Ru2Rh [No. 12] by r2SCAN meta-GGA → energy of formation 0.00 eV per atom
V2CSi [No. 166] by r2SCAN meta-GGA → density of states within about 0.2 eV of the Fermi level 0.945 states/eV per atom, mean Fermi velocity 2.866 10⁵ m/s
CoSe [No. 194] by SevenNet-0 (machine-learned potential) → energy of formation -0.16 eV per atom [experiment: formation enthalpy -14.6 kcal/mol (298 K)]
BaCuF4 [No. 36] by HSE06 hybrid DFT → largest spin moment on one atom 0.842 μB
In3AlGa2P3As3 [Cm], (010) surface, 18.3 Å film by DFT (PBE) → ionization potential 4.83 eV
rock-salt ScAs [Fm-3m], neutral Sc-on-As antisite, 32-atom cell by DFT (PBEsol) → mean outward shift of the defect site's first shell of neighbours 0.175 Å, largest shift of a host atom 0.843 Å
SnGeSi2O8 [No. 6], neutral Ge_Si (site 2 of 2), vs. pure elements, 48 atoms/cell by SevenNet-0 (machine-learned potential) → defect formation energy 2.68 eV
RuNbO4 [No. 65] by DFT (PBE) (remark: doubtful: it includes the strain energy of another functional's geometry) → energy of formation -1.75 eV per atom
HfTaSe4 [C2/m], sheet, 1 layer by PBE+D3(BJ) → mean distance to the nearest neighbour 2.619 Å, height between the outermost atoms 3.276 Å, lattice constant a 3.576 Å, lattice constant b 6.220 Å
Al7P3As4 [No. 5] by PBE+D3 (remark: doubtful: it includes the strain energy of another functional's geometry) → energy of formation -0.55 eV per atom
Te-I, (10-11) surface, 8.4 Å slab by MACE-MPA-0+D3(BJ) (machine-learned potential) (remark: doubtful) → surface energy 0.44 J/m²
Hf2CN [No. 59], (010) surface, 4.6 Å slab by MACE-MPA-0 (machine-learned potential) → surface energy 1.82 J/m²